At the r2SCAN level, Ca3LaPt2 (space group Pmc21) shows a field gradient Vzz (La) of 4.76 ×10²¹ V/m², a field gradient's asymmetry (La) of 0.49, a quadrupole coupling size (La) of 23.7 MHz and a highest NQR line (La) of 4.95 MHz.

According to r2SCAN, Ge4 La2 Li1 Si2 (space group Cmmm) has a field gradient Vzz (Li) of -0.01 ×10²¹ V/m², a field gradient Vzz (La) of 3.19 ×10²¹ V/m², a field gradient's asymmetry (La) of 0.57, a quadrupole coupling size (La) of 15.9 MHz, a highest NQR line (La) of 3.29 MHz and a field gradient Vzz (Si) of -2.14 ×10²¹ V/m².

According to r2SCAN, Cu1 Ir2 Y2 (space group Immm) has a field gradient Vzz (Y) of -7.68 ×10²¹ V/m², a field gradient's asymmetry (Y) of 0.70, a field gradient Vzz (Cu) of 6.20 ×10²¹ V/m², a field gradient's asymmetry (Cu) of 0.16, a quadrupole coupling size (Cu) of 33.0 MHz and a highest NQR line (Cu) of 16.6 MHz.

At the r2SCAN level, Rh4 Ru5 (space group I4/mmm) shows a field gradient Vzz (Rh) of 0.82 ×10²¹ V/m² and a field gradient's asymmetry (Rh) of 0.06.

According to r2SCAN, Fr1 La1 O6 Se2 (space group C2/c) has a field gradient Vzz (Se) of -34.8 ×10²¹ V/m² and a field gradient's asymmetry (Se) of 0.17.

At the r2SCAN+rVV10 level, Ag1 Ce2 K1 Se4 (space group Cmcm) shows a field gradient Vzz (K) of 0.56 ×10²¹ V/m², a field gradient's asymmetry (K) of 0.89, a quadrupole coupling size (K) of 0.820 MHz, a highest NQR line (K) of 0.461 MHz, a field gradient Vzz (Ag) of 3.31 ×10²¹ V/m² and a field gradient's asymmetry (Ag) of 0.91.

According to r2SCAN, YCu2Au4Al (space group R-3m) has a field gradient Vzz (Al) of 0.33 ×10²¹ V/m², a field gradient's asymmetry (Al) of 0.00, a quadrupole coupling size (Al) of 1.17 MHz and a highest NQR line (Al) of 0.350 MHz.

At the r2SCAN level, Al1 Fe14 V1 (space group Cmmm) shows a field gradient Vzz (V) of 2.12 ×10²¹ V/m², a field gradient's asymmetry (V) of 0.64, a quadrupole coupling size (V) of 2.67 MHz, a highest NQR line (V) of 0.546 MHz, a field gradient Vzz (Al) of -0.32 ×10²¹ V/m² and a field gradient's asymmetry (Al) of 0.57.

According to r2SCAN+rVV10, Cs2Ga6Ge3Te14 (space group P-3m1) has a field gradient Vzz (Cs) of 3.34 ×10²¹ V/m², a field gradient's asymmetry (Cs) of 0.00, a quadrupole coupling size (Cs) of 0.277 MHz, a highest NQR line (Cs) of 0.059 MHz, a field gradient Vzz (Ga) of 2.85 ×10²¹ V/m² and a field gradient's asymmetry (Ga) of 0.15.

At the r2SCAN level, silver tin diselenide (space group P4/mmm) shows a field gradient Vzz (Ag) of 0.75 ×10²¹ V/m², a field gradient's asymmetry (Ag) of 0.00, a field gradient Vzz (Sn) of -5.43 ×10²¹ V/m² and a field gradient's asymmetry (Sn) of 0.00.

At the r2SCAN level, Fe1 In2 La1 (space group Cmcm) shows a field gradient Vzz (La) of 5.59 ×10²¹ V/m², a field gradient's asymmetry (La) of 0.16, a quadrupole coupling size (La) of 27.8 MHz, a highest NQR line (La) of 5.95 MHz, a field gradient Vzz (Fe) of -3.49 ×10²¹ V/m² and a field gradient's asymmetry (Fe) of 0.62.

According to r2SCAN, SrBO2(OH) (space group P21/c) has a field gradient Vzz (Sr) of -4.92 ×10²¹ V/m², a field gradient's asymmetry (Sr) of 0.29, a quadrupole coupling size (Sr) of 36.3 MHz, a highest NQR line (Sr) of 6.00 MHz, a field gradient Vzz (H) of 2.12 ×10²¹ V/m² and a field gradient's asymmetry (H) of 0.13.

At the r2SCAN level, In2 Pd4 Sr1 Y1 (space group P-6m2) shows a field gradient Vzz (Sr) of -6.54 ×10²¹ V/m², a field gradient's asymmetry (Sr) of 0.00, a quadrupole coupling size (Sr) of 48.2 MHz, a highest NQR line (Sr) of 8.03 MHz, a field gradient Vzz (Y) of -5.08 ×10²¹ V/m² and a field gradient's asymmetry (Y) of 0.00.

According to r2SCAN, C1 Ge6 Sc10 (space group P-31m) has a field gradient Vzz (Ge) of 8.90 ×10²¹ V/m², a field gradient's asymmetry (Ge) of 0.13, a quadrupole coupling size (Ge) of 42.2 MHz, a highest NQR line (Ge) of 7.02 MHz, a field gradient Vzz (C) of 0.11 ×10²¹ V/m² and a field gradient's asymmetry (C) of 0.00.

At the r2SCAN+U level, Ni2 O6 Te1 Zn1 (space group Pnnm) shows a field gradient Vzz (Zn) of -17.1 ×10²¹ V/m², a field gradient's asymmetry (Zn) of 0.28, a quadrupole coupling size (Zn) of 50.5 MHz, a highest NQR line (Zn) of 14.9 MHz, a field gradient Vzz (Ni) of -0.98 ×10²¹ V/m² and a field gradient's asymmetry (Ni) of 0.38.

At the r2SCAN level, Ge1 La2 Zn2 (space group C2/m) shows a field gradient Vzz (Ge) of -4.81 ×10²¹ V/m², a field gradient's asymmetry (Ge) of 0.13, a quadrupole coupling size (Ge) of 22.8 MHz and a highest NQR line (Ge) of 3.80 MHz.